Calculated properties

Within a collision-limit estimate on PBE0-D3(BJ), the gas-phase reaction SnCl3(NEt2) → SnCl3 + NEt2 (remark: not checked against measurements) is found to have an upper-bound log10 k(p→∞) at 200 °C, with k in s⁻¹ of -5.7, an upper-bound log10 k(p→∞) at 300 °C, with k in s⁻¹ of -1.3 and an upper-bound log10 k(p→∞) at 400 °C, with k in s⁻¹ of 1.8.

A hydrogen interstitial in rutile TiO2 [P42/mnm] (charge 0, spin 1/2, about C1 symmetry, nucleus: O with 3 Ti at 1.89 to 2.05 Å, 2.05 Å from the atom with the most spin) was studied in PBEsol on HSE06 geometries (remark: the sign means little, as η is near 1), where its ¹⁷O quadrupole coupling constant equals 1.09 MHz.

a single Co adatom on Co(0001) was studied in r2SCAN+rVV10 (remark: this method missed its lab check on barriers), where its surface migration energy by the hopping mechanism, easiest direction equals 0.067 eV.

Within DD-PBE0 on HSE06 geometries, substitutional indium in diamond cubic Si (charge 0, spin 1/2, about Cs symmetry, nucleus: Si with 3 Si at 2.33 to 2.35 Å and 1 In at 2.53 Å, 4.13 Å from the atom with the most spin, mean of 2 alike) (remark: the cell is far too small for this state; the isotropic part lacks core polarization) is found to have a ²⁹Si isotropic hyperfine coupling constant of 0.06 MHz and a ²⁹Si anisotropic hyperfine parameter b (with A∥ = a + 2b) of -3.19 MHz.

the Σ51 (551)/[1-10] symmetric tilt boundary of FCC Au was studied in r2SCAN (remark: not checked against measurements; a lower structure may exist), where its ideal work of separation referenced to relaxed pristine surfaces equals 1.77 J m-2.

An Al atom (bonded to F and 2 C) of gaseous fluorodimethylaluminium (AlMe2F) (single molecule in vacuum) was studied in HSE06 ΔSCF on r2SCAN+rVV10 geometries (remark: its lab check passed, but lacked some of these elements), where its Al 2p3/2 binding energy shift relative to Al bonded to 3 Cl in gas-phase AlCl3 equals -2.18 eV.

The etch step (*Si)GeH3 → *SiH + GeH2(g) (GeH2 leaving; once the site has reacted with 2 H2) on Si0.5Ge0.5(100)-(2×1), with one H on each dimer atom (at the Ge that starts bonded to H at 1.53, H at 1.53, H at 1.54 and Si at 2.39 Å, whose 1.53 Å bond breaks, whose 2.39 Å bond breaks, 1.22 nm² cell) was studied in r2SCAN+rVV10 (remark: its k-points omit Γ, so the gap may be too wide; may include the relief of strain in an etched pit; one random arrangement of the alloy), where its calculated thin-slab band gap including surface states after the reaction step and removal of any gaseous product equals 1.81 eV.

Within transition-state theory on optB88-vdW//r2SCAN+rVV10, the reaction O-H* + Zr(NMe2)4 → O-Zr(NMe2)3* + HNMe2 (Zr(NMe2)4 = tetrakis(dimethylamido)zirconium) on amorphous Al2O3 with 7.2 OH per nm² (1.11 nm² cell, gas at 10 Pa) (remark: r2SCAN+rVV10 missed its lab check on sticking probabilities; crowded by its periodic images; one patch of a glass that a learned potential made; the slab has a lower form) is found to have a log kb (base 10, backward reaction, s⁻¹) at 250 °C of 4.9 and a decadic logarithm of the reaction probability per incident molecule at 250 °C of 0.0.

Si3H8* → SiH3SiH2* + SiH3* on Si-terminated IrSi(011) (lattice parameters b < a < c) was studied in harmonic transition-state theory on RPBE//rev-vdW-DF2 (remark: an adsorbate has partly split; it probably has a faster way to split; only an estimate, as no saddle converged), where its lg(k_rev/s⁻¹) at 300 °C, site-normalised, unit coverages equals -11.4.

the gas-phase reaction TiBr4 + H2 → TiHBr3 + HBr was studied in PBE0-D3(BJ) (remark: not checked against measurements), where its ΔH_rxn at 298 K equals 167.4 kJ mol⁻¹ and its reaction entropy at 298 K and 1 bar equals 46 J/(mol K).

Within r2SCAN+rVV10, polar orthorhombic (Pca21) ZrO2 with In on 3.12% of the cation sites and Ta on 3.12% of the cation sites (stress-free, one quasi-random Zr30InTaO64 cell) (remark: not checked against measurements) is found to have a mean electronic dielectric constant of 5.07.

The etch step (*O)SiF3 + H2S(g) → *OH + SiF3(SH)(g) (H2S breaking the last Si-O back bond; once the site has reacted with 2 HF) on amorphous SiO2 with 4.1 OH per nm² (at the Si that starts bonded to F at 1.56, F at 1.57, F at 1.57 and O at 1.60 Å, whose 1.60 Å bond breaks, 1.45 nm² cell) was studied in RPBE//r2SCAN+rVV10 (remark: not checked against measurements; one patch of a glass that a learned potential made; one site of one small amorphous model; the surface is metastable, as it has a lower form), where its energy change on adsorption of the intact reactant (negative if bound) equals -0.11 eV, its ΣE(isolated products) − ΣE(isolated reactants) equals 0.46 eV, its net energy change from separated reactants to separated products at the best site located equals 0.32 eV and its ΔE (separated reactants → adsorbed products) equals 0.59 eV.

The reaction Si-O + NH3 → Si-NH2 + H-O of one molecule with one Si-O bond in amorphous organosilicate dielectric (SiCOH) with a CH2 bridge fraction of 0.25 (model composition Si32C16O48H32) (for one 1.62 Å Si–O bond selected for low product energy, attacked Si coordinated by 4 O, leaving O by 2 Si, Si–O–Si angle 131°) was studied in r2SCAN+rVV10 (remark: this method missed its lab check on reaction energies; the glass is a bond-switching model), where its ΔGr (T = 25 °C, pi = 1 bar for every gas) equals 0.64 eV, its ΔGr (T = 400 °C, pi = 1 bar for every gas) equals 1.21 eV and its ΔGr (T = 900 °C, pi = 1 bar for every gas) equals 1.90 eV.

An O atom (bonded to 2 In, 1 Ga and 1 Zn; 2.83 Å from the defect) at interstitial H (charge +1; as a hydroxyl; nearest metals Zn at 2.5 Å, In at 2.6 Å, Ga at 2.6 Å, Zn at 2.6 Å and Zn at 2.8 Å) in underdense amorphous InGaZnO4 of density 4.75 g/cm³ was studied in HSE06 on r2SCAN geometries (remark: such values missed their lab check; a learned potential made the glass; includes a lasting rearrangement of the glass), where its electric quadrupole coupling constant C_Q of the O-17 nucleus equals 3.34 MHz.

Within PBEsol on rescaled r2SCAN geometries, a freestanding nanowire (growth direction [100], diameter 0.96 nm) of cubic IrAl [Pm-3m] (16 atoms per unit cell, composition Al8Ir8) is found to have a density of states at the Fermi level of 0.422 states/(eV atom).

Within LAK on r2SCAN geometries, an In atom (bonded to 5 O; to 6 O without the defect; 3.28 Å from the defect) at interstitial H (charge -1; as H on metal; nearest metals Ga at 1.5 Å, In at 2.3 Å, In at 2.9 Å, In at 3.1 Å and In at 3.3 Å) in non-crystalline In–Ga–Zn oxide with [In]:[Ga]:[Zn] = 2:1:1 (remark: such values missed their lab check, which had only other elements; a learned potential made the glass; usually not the lowest form at this charge; includes a lasting rearrangement of the glass) is found to have a C_Q (e²qQ/h) of ¹¹⁵In of -197 MHz.

Within r2SCAN+rVV10, TiO2:Y (rutile, 2 Y_Ti + 1 V_O in 8 f.u.) ((101) epilayer commensurately strained on MoO2, most stable atomic arrangement identified, sp. gr. P1, crystallographic axes of ideal rutile) (remark: this method missed its lab check; r2SCAN+rVV10 missed a lab check of how strain shifts anatase's soft mode; undoped rutile TiO2 comes out much too soft) is found to have a soft-mode frequency along the a axis of 252 cm^-1, a soft-mode frequency along the b axis of 252 cm^-1, a soft phonon frequency for polarization along c of 123 cm^-1, a soft-mode share of the a-axis lattice permittivity of 0.28, a fractional soft-mode contribution to ε_ion along b of 0.31 and a relative contribution of the soft mode to the lattice dielectric constant along c of 0.27.

A zinc atom occupying a carbon lattice site in 4H-SiC [P63mc] (4H, C(h) site, neutral charge state, 2 unpaired electrons, directionally averaged) was studied in PBEsol (partly with r2SCAN force constants) + T-matrix and Boltzmann transport (remark: the same calculation in r2SCAN missed its lab check; leaves out scattering by the defect's spin or reorientation; may not be converged in the phonon mesh; from a small supercell, whose images affect the defect strongly; sensitive to a small gap between the defect's levels), where its defect concentration for a 10% reduction in lattice thermal conductivity at 300 K equals 8.7e+17 cm^-3 and its defect concentration for a 50% reduction in lattice thermal conductivity at 300 K equals 2e+19 cm^-3.

the dissociation of adsorbed POF3 into adsorbed PF3 and O on Rh(211) was studied in harmonic transition-state theory on r2SCAN+rVV10//rev-vdW-DF2 (remark: the same calculation in rev-vdW-DF2 missed its lab check on barriers; the slab's lower magnetic state isn't used), where its log10 of the forward rate coefficient in s⁻¹ at 200 °C equals 11.6, its log10 of the forward rate coefficient in s⁻¹ at 300 °C equals 11.8, its log10 of the forward rate coefficient in s⁻¹ at 400 °C equals 12.0, its lg(k_rev/s⁻¹) at 300 °C, site-normalised, unit coverages equals 6.8 and its log10 of the reactive sticking coefficient at 300 °C equals 0.0.

Within r2SCAN+rVV10, the reaction Ge-O + H2 → Ge-H + H-O of one molecule with one Ge-O bond in amorphous GeO2 (at one 1.76 Å bond picked as typical, with the attacked Ge bonded to 4 O, and the leaving O to 2 Ge at an angle of 126° to the bond, in the product) (remark: a learned potential made the glass; reducing the cations instead may be far more favourable) is found to have a net Bader charge of the germanium atom under attack of 2.14 e, a q_Bader(leaving O) of -1.23 e, a q_Bader(attacking H of the molecule) of -0.26 e and a Bader charge of the transferred hydrogen of 0.65 e.

an N dangling bond (backed by two Si) near the interface of nitrided SiO2 on Si0.75Ge0.25(110) strained to Si (0.2 Å into the Si0.75Ge0.25 from interface 2, Fermi level at the VBM of Si0.75Ge0.25, against H2 molecules) was studied in r2SCAN (remark: one site in one model; the defect moves or rebonds away from this site; not checked against measurements), where its defect formation energy at charge +1, measured from the H-passivated configuration of the site equals 0.91 eV and its defect formation energy at charge 0, measured from the H-passivated configuration of the site equals 1.04 eV.

Within PBE0-D3(BJ)//ωB97X-D3(BJ), the gas-phase ion-pair formation e⁻ + Si(NMe2)(OMe)2 → Si(OMe)2⁺ + NMe2⁻ + e⁻ (remark: not checked against measurements) is found to have a thermochemical threshold at 0 K of 9.99 eV.

Within r2SCAN, a Ga atom (neighbours O at 1.77, 1.87, 1.89 and 1.93 Å; nearest metal Ga at 2.79 Å; 2.26 Å from the defect) at an O vacancy (charge +1; the missing O was bonded to 2 Ga and 1 Zn; nearest metals Zn at 1.9 Å, Ga at 2.1 Å, Ga at 2.3 Å, Ga at 3.2 Å and Zn at 3.2 Å) in amorphous Ga-Zn mixed oxide with a molar Ga-to-Zn ratio of 1:1 (remark: a learned potential made the glass; it may ionize in a larger cell; this form is never the stable one in HSE06) is found to have a Ns↑ − Ns↓ in the atom's PAW sphere of 0.005 electrons, an on-site p spin magnetisation within the PAW radius of 0.001 electrons and a net spin of d character in the atom's projector augmented-wave sphere of 0.003 electrons.

A Zn atom (bonded to 4 O; 3.49 Å from the defect) at an O vacancy holding two H (charge +2; as one H on metal and a hydroxyl; the missing O was bonded to 2 In and 2 Zn; nearest metals In at 2.0 Å, Zn at 2.1 Å, In at 2.7 Å, Zn at 3.3 Å and Zn at 3.4 Å) in amorphous In-Zn mixed oxide with a molar In-to-Zn ratio of 2:1 was studied in r2SCAN (remark: such values missed their lab check; a learned potential made the glass), where its C_Q(⁶⁷Zn) equals -24.0 MHz and its quadrupole asymmetry parameter η equals 0.47.